DFT results

- Cu3Ni5W [No. 59], (001)-oriented surface: DFT (r2SCAN) (remark: on (001), O next to Cu, H to Cu and Ni) dissociative adsorption barrier of gas-phase H2O (r2SCAN) 0.21 eV, E_a(H2O* dissociation, r2SCAN) 0.78 eV, r2SCAN TS energy for H2O dissociation relative to the gas-phase molecule and clean surface 0.21 eV, H2O dissociated-state energy with the fragments next to each other (r2SCAN meta-GGA) -0.68 eV
- MgCdZn3O5 [Pna21], (100) surface: DFT (r2SCAN) (remark: on (100), with the saddle 1.08 eV below the gas) dissociative adsorption barrier of gas-phase H2O (r2SCAN) 0.00 eV
- Nb2GeB2 [No. 59], (001)-oriented surface: DFT (r2SCAN) (remark: on (001), next to Ge) dissociative adsorption barrier of gas-phase H2O (r2SCAN) 1.02 eV, E_a(H2O* dissociation, r2SCAN) 1.14 eV, r2SCAN TS energy for H2O dissociation relative to the gas-phase molecule and clean surface 1.02 eV, H2O dissociated-state energy with the fragments next to each other (r2SCAN meta-GGA) 0.18 eV
- Au2Hf3N2 [No. 166], (0001)-oriented surface: DFT (r2SCAN) (remark: on (0001), next to Au) dissociative adsorption barrier of gas-phase H2O (r2SCAN) 1.23 eV, E_a(H2O* dissociation, r2SCAN) 1.53 eV, r2SCAN TS energy for H2O dissociation relative to the gas-phase molecule and clean surface 1.23 eV, H2O dissociated-state energy with the fragments next to each other (r2SCAN meta-GGA) 0.62 eV
- Ta3GaC2 [P63/mmc], (0001) surface: DFT (r2SCAN) (remark: on the Ta side of (0001), with the saddle 0.46 eV below the gas) dissociative adsorption barrier of gas-phase H2O (r2SCAN) 0.00 eV
- Na2P [P-6m2], (0001) surface: DFT (r2SCAN) (remark: on the first side of (0001), with the saddle 0.67 eV below the gas) dissociative adsorption barrier of gas-phase H2O (r2SCAN) 0.00 eV
- ScPt6Zn [P4/mmm], (112) surface: DFT (r2SCAN) (remark: on (112), with the saddle 0.54 eV below the gas) dissociative adsorption barrier of gas-phase H2O (r2SCAN) 0.00 eV
- PdScB3 [No. 63], (010)-oriented surface: DFT (r2SCAN) (remark: on (010), O next to Pd, H to B) dissociative adsorption barrier of gas-phase H2O (r2SCAN) 0.69 eV, E_a(H2O* dissociation, r2SCAN) 1.14 eV, r2SCAN TS energy for H2O dissociation relative to the gas-phase molecule and clean surface 0.69 eV, H2O dissociated-state energy with the fragments next to each other (r2SCAN meta-GGA) -0.01 eV
- Nb2TaC3 [No. 139], (001)-oriented surface: DFT (r2SCAN) (remark: on the TaC side of (001), with the saddle 0.07 eV below the gas) dissociative adsorption barrier of gas-phase H2O (r2SCAN) 0.00 eV
- Sr4RhSn2O10 [P21/c], (100) surface: DFT (r2SCAN) (remark: on (100), with the saddle 1.02 eV below the gas) dissociative adsorption barrier of gas-phase H2O (r2SCAN) 0.00 eV
- Zn3Ni2Si [No. 227], (100)-oriented surface: DFT (r2SCAN) (remark: on the Ni2Zn side of (100), O next to Ni and Zn, H to Ni) dissociative adsorption barrier of gas-phase H2O (r2SCAN) 0.30 eV, E_a(H2O* dissociation, r2SCAN) 0.85 eV, r2SCAN TS energy for H2O dissociation relative to the gas-phase molecule and clean surface 0.3 eV